At the PET-OMat-S (machine-learned potential) level, YTaN2 [No. 194] shows a min. optical phonon freq. at Γ (imag. as negative) of 94.62 1/cm.

According to HSE06 hybrid DFT, IrNiPb4 [No. 123] has a min. optical phonon freq. at Γ (imag. as negative) of 36.36 1/cm.

According to DFT (PBEsol), Ga2BiPO8 [No. 65] (remark: doubtful: differences from other cells or methods may come from unequal k-meshes, smearings or other settings) has a min. optical phonon freq. at Γ (imag. as negative) of 92.41 1/cm.

At the DFT-LDA level, ordered InAs0.25Sb0.75 [No. 156] shows a min. optical phonon freq. at Γ (imag. as negative) of 28.45 1/cm.

According to DFT (PBEsol), CrMn2Ni [No. 123] (+1.5% [100] uniaxial strain, lateral dimensions fixed) (remark: doubtful) has a min. optical phonon freq. at Γ (imag. as negative) of 183.9 1/cm.

According to AM05, NaLuTe2 [No. 166] has a min. optical phonon freq. at Γ (imag. as negative) of 98.40 1/cm.

According to HSEsol, Nb2Mo3 [R-3m] has a min. optical phonon freq. at Γ (imag. as negative) of 210.5 1/cm.

At the HSE06 hybrid DFT level, GdPdZn2Al [No. 44] shows a min. optical phonon freq. at Γ (imag. as negative) of 81.03 1/cm.

According to rVV10, SrIn2I4 [No. 12] has a min. optical phonon freq. at Γ (imag. as negative) of 25.85 1/cm.

According to HSE06 hybrid DFT, Fe4HfSi3 [No. 123] (under biaxial strain of -2% in the (001) plane) has a min. optical phonon freq. at Γ (imag. as negative) of 179.2 1/cm.

At the PET-OMat-S (machine-learned potential) level, Heusler ScCu2Al shows a min. optical phonon freq. at Γ (imag. as negative) of 119.0 1/cm.

At the r²SCAN+rVV10 level, GeZr2S3Se3 [No. 156] (under biaxial strain of -1.5% in the (10-10) plane) shows a min. optical phonon freq. at Γ (imag. as negative) of 24.98 1/cm.

According to DFT (PBEsol), ordered InP0.25As0.5Sb0.25 [No. 115] has a min. optical phonon freq. at Γ (imag. as negative) of 36.40 1/cm.

At the DFT (PBEsol) level, MoPt2-type WPt2 (external pressure of 4 GPa) shows a min. optical phonon freq. at Γ (imag. as negative) of 114.8 1/cm.

At the r2SCAN meta-GGA level, NbNi2 [Immm] (+3.6% biaxial strain in the (001) plane, other dimensions held) shows a min. optical phonon freq. at Γ (imag. as negative) of 147.0 1/cm.

At the r2SCAN meta-GGA level, TiTaMnNi [F-43m] (+1% biaxial strain in the (001) plane) shows a min. optical phonon freq. at Γ (imag. as negative) of 169.9 1/cm.

According to DFT (PBEsol), Ga7NP3As3 [No. 160] has a min. optical phonon freq. at Γ (imag. as negative) of 38.18 1/cm.

At the r2SCAN meta-GGA level, Na3BiSe4 [No. 121] shows a min. optical phonon freq. at Γ (imag. as negative) of 35.16 1/cm.

At the HISS level, Pt3Ga [Pm-3m] (on the lattice of Pt3Sn) shows a min. optical phonon freq. at Γ (imag. as negative) of 72.57 1/cm.

According to PET-OMat-S (machine-learned potential), NbIrIn [No. 189] has a min. optical phonon freq. at Γ (imag. as negative) of 67.32 1/cm.

When Sr2SiO4 (monoclinic, P21/c) is measured, the refractive index is 1.732 (at 589 nm, middle principal value). At the r2SCAN meta-GGA level, Sr2SiO4 [No. 11] shows a min. optical phonon freq. at Γ (imag. as negative) of 16.17 1/cm, a mean electronic dielectric constant ε∞ of 2.934 and an orientationally averaged refractive index in the long-wavelength limit of 1.713.

At the DFT (PBEsol) level, La3CuSnSe7 [P63] (-4.5% uniaxial strain along [11-20], other dimensions held) shows a min. optical phonon freq. at Γ (imag. as negative) of 34.90 1/cm.

At the HISS level, TaAs2 [P6422] shows a min. optical phonon freq. at Γ (imag. as negative) of 46.87 1/cm.

At the DFT (PBEsol) level, Na2GeN2 [No. 139] shows a min. optical phonon freq. at Γ (imag. as negative) of 96.50 1/cm.

At the r²SCAN+D3(BJ) level, TiPtS3Se [No. 156] (+1.6% (0001) biaxial strain, out-of-plane dimension fixed) shows a min. optical phonon freq. at Γ (imag. as negative) of 31.39 1/cm.

At the SevenNet-l3i5 (machine-learned potential) level, YMo2Si2C [No. 123] shows a min. optical phonon freq. at Γ (imag. as negative) of 95.85 1/cm.

According to PET-OMat-S (machine-learned potential), Nb2CuCS2 [P3m1] has a min. optical phonon freq. at Γ (imag. as negative) of 83.02 1/cm.

According to r2SCAN meta-GGA, CaNi2AgZn2 [P-3m1] (on the lattice of CaAu2AgZn2) has a min. optical phonon freq. at Γ (imag. as negative) of 55.27 1/cm.

At the r2SCAN meta-GGA level, ordered In0.5Al0.25Ga0.25S [No. 8] (under biaxial strain of +0.5% in the (010) plane) shows a min. optical phonon freq. at Γ (imag. as negative) of 36.38 1/cm, a mean electronic dielectric constant ε∞ of 7.606 and an orientationally averaged refractive index in the long-wavelength limit of 2.758.

At the vdW-DF3-opt1 level, ordered Al0.5Ga0.5OCl [No. 25] shows a min. optical phonon freq. at Γ (imag. as negative) of 109.5 1/cm.

At the r2SCAN meta-GGA level, CoNiGeSi3 [No. 160] (under uniaxial strain of +1.6% in the [0001] direction) shows a min. optical phonon freq. at Γ (imag. as negative) of 107.6 1/cm.

According to PET-OMat-S (machine-learned potential), Ag2HfAs2 [P-3m1] has a min. optical phonon freq. at Γ (imag. as negative) of 62.99 1/cm.